Calculated properties

LDA gives h-BN in P63/mmc (-4.5% biaxial strain in the (0001) plane) (remark: doubtful) a hole mass (harmonic mean over directions) of 0.858 m_e.
r2SCAN gives Ba3Bi2P4 in C2/c a hole mass (harmonic mean over directions) of 0.546 m_e.
WC gives SrPdP6 in C2/m (remark: doubtful: the gap is so narrow that the bands may be inverted) a hole mass (harmonic mean over directions) of 0.365 m_e.
PBEsol gives magnesium tantalate in C2/m (remark: doubtful) a hole mass (harmonic mean over directions) of 2.921 m_e.
PBEsol+D3 predicts that wurtzite aluminum arsenide (-2% uniaxial strain along [0001]) has a hole mass (harmonic mean over directions) of 0.265 m_e, an energy relative to the unstrained cell of 4.020 meV/atom and a uniaxial stress, positive in tension of -2.869 GPa.
PBEsol gives MgPb2Zn3Te6 in P3m1 (on the lattice of MgHg2Zn3Te6) (remark: doubtful: the gap is so narrow that the bands may be inverted) a hole mass (harmonic mean over directions) of 0.389 m_e.
r2SCAN+D3(BJ) predicts that XeC2O4F2 in C2/m (at 0.5 GPa) (remark: doubtful) has a hole mass (harmonic mean over directions) of 4.320 m_e.
rVV10 predicts that C10H3Br2Cl2IN2 in P1 (remark: doubtful) has a hole mass (harmonic mean over directions) of 5.793 m_e.
r2SCAN+D3(BJ) gives C9H3Cl2NO2S in C2/c (at 4.5 GPa) (remark: doubtful) a hole mass (harmonic mean over directions) of 3.581 m_e.
LDA gives nitrogen in P63/mmc (-2% biaxial strain in the (0001) plane) a hole mass (harmonic mean over directions) of 2.486 m_e, an energy relative to the unstrained cell of 0.893 meV/atom and a mean in-plane stress, positive in tension of -0.172 GPa.
r2SCAN predicts that YSc2In2N5 in R3m (+1.5% uniaxial strain along [0001]) has a hole mass (harmonic mean over directions) of 0.434 m_e, an energy relative to the unstrained cell of 2.838 meV/atom and a uniaxial stress, positive in tension of 5.101 GPa.
HSE06+D3(BJ) gives Er2CCl2 in P-3m1 a hole mass (harmonic mean over directions) of 0.977 m_e and a largest spin moment on one atom of 2.991 μB.
r2SCAN predicts that Mg2CdZn2Se5 in I-4m2 has a hole mass (harmonic mean over directions) of 0.447 m_e.
r2SCAN+D3(BJ) predicts that GeCl3F3Si in C2/m (remark: doubtful) has a hole mass (harmonic mean over directions) of 1.761 m_e.
optB86b-vdW gives Mg4Te2I3Br in Cm a hole mass (harmonic mean over directions) of 0.486 m_e.
r2SCAN gives Ca3Mg2Li2P4 in P-3m1 a hole mass (harmonic mean over directions) of 0.359 m_e and a median energy of the optical transitions of 4.612 eV.
r2SCAN predicts that CsKGe2Sb2 in P3m1 has a hole mass (harmonic mean over directions) of 0.249 m_e and a median energy of the optical transitions of 3.137 eV.
LDA gives CSe2 in P42/mnm (at 2 GPa) (remark: doubtful) a hole mass (harmonic mean over directions) of 0.664 m_e.
MS-PBEl gives Li2TlNbO4 in I-42m (remark: doubtful) a hole mass (harmonic mean over directions) of 3.099 m_e.
r2SCAN gives Sr2CaSe3 in Cmcm (+3.38% shear strain between [001] and [010]) a hole mass (harmonic mean over directions) of 0.403 m_e, an energy relative to the unstrained cell of 2.397 meV/atom and a shear stress of 0.764 GPa.
AM05 predicts that Mg3ZnHg2S4Se2 in P1 has a hole mass (harmonic mean over directions) of 0.456 m_e.
PBEsol gives Ag2CdSiSSe3 in Cm a hole mass (harmonic mean over directions) of 0.658 m_e, a shear modulus (Hill average) of 16.05 GPa, a Young's modulus (Hill average) of 44.12 GPa, a Poisson's ratio (Hill average) of 0.375 and a longitudinal speed of sound in a polycrystal of 3.852 km/s.
PBEsol gives α-UH2O4 (+3% biaxial strain in the (100) plane, other dimensions held) a hole mass (harmonic mean over directions) of 1.926 m_e, an energy relative to the unstrained cell of 6.854 meV/atom and a mean in-plane stress, positive in tension of 3.087 GPa.
LDA predicts that neon in Fm-3m (at 4 GPa) (remark: doubtful) has a hole mass (harmonic mean over directions) of 2.940 m_e.